| Compound | System | Functional | min. d(O–Cu), adsorbate O to surface Cu [angstrom] | Largest adsorption-induced change in C-O bond length [angstrom] | Largest adsorption-induced change in V-O bond length [angstrom] |
|---|---|---|---|---|---|
| VO(OiPr)3 adsorbed on bare Cu(111) | intact molecule, surface coverage 0.67 nm^-2 | r²SCAN+rVV10 | 2.20 | 0.029 | 0.021 |